r²SCAN predicts that KIrIn3 in #221 has an avg. Bader vol. (K) of 22.1 Å³, an avg. Bader vol. (Ir) of 27.6 Å³ and an avg. Bader vol. (In) of 30.4 Å³.
r²SCAN+rVV10 predicts that Ba2AuZn in #160 has an avg. Bader vol. (Ba) of 47.7 Å³, an avg. Bader vol. (Au) of 35.0 Å³ and an avg. Bader vol. (Zn) of 24.9 Å³.
r²SCAN gives ScMgZr in #129 an avg. Bader vol. (Sc) of 17.2 Å³, an avg. Bader vol. (Mg) of 16.4 Å³ and an avg. Bader vol. (Zr) of 36.6 Å³.
r²SCAN+rVV10 predicts that Sr3Cu2Sb4 in #12 has an avg. Bader vol. (Sr) of 20.6 Å³, an avg. Bader vol. (Cu) of 20.2 Å³ and an avg. Bader vol. (Sb) of 38.4 Å³.